Computed values

formula  symmetry  case  functional  remark  result
4H-SiC  P63mc  B on C's site next to interstitial F, 4H polytype, charge +1, spin 1/2, on the quasi-cubic site of C, about Cs symmetry, nucleus: Si with 3 C at 1.84 to 1.87 Å and 1 B at 2.08 Å, 2.08 Å from the atom with the most spin  r2SCAN on HSE06 geometries  -  N↑ − N↓ in the atom's Voronoi cell 0.136 electrons
m-hafnium(IV) oxide  -  substitutional sulfur impurity at the oxygen site (SO), charge -1, spin 1/2, on the O site with 3 Hf at a mean 2.08 Å, about C1 symmetry, nucleus: Hf with 7 O at 2.06 to 2.27 Å, 3.13 Å from the atom with the most spin  r2SCAN on HSE06 geometries  -  N↑ − N↓ in the atom's Voronoi cell 0.168 electrons
alpha-quartz SiO2  P3221  F on O's site next to a vacancy of O, charge 0, spin 1/2, about C1 symmetry, nucleus: Si with 2 O at 1.65 Å and 1 Si at 2.40 Å, part of the defect and with the most spin  r2SCAN on HSE06 geometries  -  N↑ − N↓ in the atom's Voronoi cell 0.597 electrons
diamond cubic Si  Fd-3m  C on Si's site next to Sb on Si's site, charge 0, spin 1/2, about C3v symmetry, nucleus: Si with 1 C at 1.94 Å and 3 Si at 2.36 to 2.41 Å, 1.94 Å from the atom with the most spin, mean of 3 alike  HSE06  -  N↑ − N↓ in the atom's Voronoi cell 0.013 electrons; spin-up minus spin-down s occupation in the atom's PAW sphere -0.001 electrons; integrated p spin density inside the atomic PAW sphere -0.002 electrons; integrated d spin density inside the atomic PAW sphere 0.004 electrons
Si₂N₂O (disilicon dinitride oxide)  Cmc2₁  substitutional germanium impurity at the silicon site (GeSi), charge -1, spin 1/2, about C1 symmetry, nucleus: Si with 1 O at 1.61 Å and 3 N at 1.73 to 1.75 Å, 2.99 Å from the atom with the most spin  r2SCAN on HSE06 geometries  this charge is never the stable one  N↑ − N↓ in the atom's Voronoi cell 0.003 electrons
ordered Hf₀.₅Zr₀.₅O₂  Pc  substitutional copper impurity at the hafnium site (CuHf), polar orthorhombic phase, Hf and Zr in alternate (001) planes, charge -2, spin 1/2, about C1 symmetry, nucleus: Zr with 7 O at 2.02 to 2.37 Å, 3.62 Å from the atom with the most spin  DD-PBE0 on HSE06 geometries  -  N↑ − N↓ in the atom's Voronoi cell 0.002 electrons
HfSiO₄ (hafnium(IV) silicate)  I4₁/amd  missing silicon atom (VSi), charge +1, spin 3/2, about Cs symmetry, nucleus: Si with 4 O at 1.63 Å, 3.69 Å from the atom with the most spin  r2SCAN on HSE06 geometries  this charge is never the stable one; a lower, rearranged state exists; the state is in doubt; the ground state is unsure  N↑ − N↓ in the atom's Voronoi cell 0.010 electrons
beta-Si3N4  P63/m  C on Si's site next to O on N's site, charge -2, spin 1/2, on the N site with 3 Si at a mean 1.74 Å, about C1 symmetry, nucleus: Si with 4 N at 1.72 to 1.77 Å, 3.04 Å from the atom with the most spin  PBEsol on HSE06 geometries  -  N↑ − N↓ in the atom's Voronoi cell 0.028 electrons
ZB gallium monoarsenide  -  arsenic self-interstitial (Asᵢ), charge 0, spin 1/2, about Cs symmetry, nucleus: Ga with 4 As at 2.35 to 2.50 Å, 2.35 Å from the atom with the most spin  r2SCAN on HSE06 geometries  -  N↑ − N↓ in the atom's Voronoi cell 0.009 electrons
zinc blende Si₀.₅Ge₀.₅  F4̄3m  vacancy-hydrogen pair (v_Si–Hᵢ), an ordered alloy, charge 0, spin 1/2, about Cs symmetry, nucleus: Si with 4 Ge at 2.40 to 2.41 Å, 2.4 Å from the atom with the most spin, mean of 2 alike  HSE06  -  N↑ − N↓ in the atom's Voronoi cell 0.042 electrons; spin-up minus spin-down s occupation in the atom's PAW sphere 0.001 electrons; integrated p spin density inside the atomic PAW sphere 0.009 electrons; integrated d spin density inside the atomic PAW sphere 0.004 electrons
hexagonal La2O3  P-3m1  vacancy of O, charge -2, spin 1, on the O site with 4 La at a mean 2.39 Å, about C3v symmetry, nucleus: La with 7 O at 2.37 to 2.77 Å, 6.02 Å from the atom with the most spin  HSE06  -  N↑ − N↓ in the atom's Voronoi cell -0.086 electrons; spin-up minus spin-down s occupation in the atom's PAW sphere -0.002 electrons; integrated p spin density inside the atomic PAW sphere -0.005 electrons; integrated d spin density inside the atomic PAW sphere -0.017 electrons; f-projected spin magnetization within the atom's PAW sphere -0.009 electrons
InGaZnO₄ (indium gallium zinc oxide)  P2/m  fluorine-lithium pair (FO–LiZn), Ga and Zn ordered in rows, charge +1, spin 1/2, on the O site with 3 In and 1 Zn at a mean 2.12 Å, about Cs symmetry, nucleus: In with 6 O at 2.14 to 2.24 Å, 4.58 Å from the atom with the most spin, mean of 2 alike  DD-PBE0 on HSE06 geometries  -  N↑ − N↓ in the atom's Voronoi cell 0.000 electrons
rutile titanium(IV) oxide  -  missing oxygen atom (VO), charge 0, spin 1, about C1 symmetry, nucleus: Ti with 6 O at 2.00 to 2.03 Å, with the most spin  PBEsol on HSE06 geometries  -  N↑ − N↓ in the atom's Voronoi cell 0.371 electrons
m-zirconium(IV) oxide  -  missing oxygen atom (VO), charge +1, spin 1/2, on the O site with 3 Zr at a mean 2.09 Å, about C1 symmetry, nucleus: Zr with 6 O at 2.04 to 2.26 Å, with the most spin  HSE06  -  N↑ − N↓ in the atom's Voronoi cell 0.269 electrons; spin-up minus spin-down s occupation in the atom's PAW sphere 0.020 electrons; integrated p spin density inside the atomic PAW sphere 0.007 electrons; integrated d spin density inside the atomic PAW sphere 0.095 electrons; f-projected spin magnetization within the atom's PAW sphere 0.001 electrons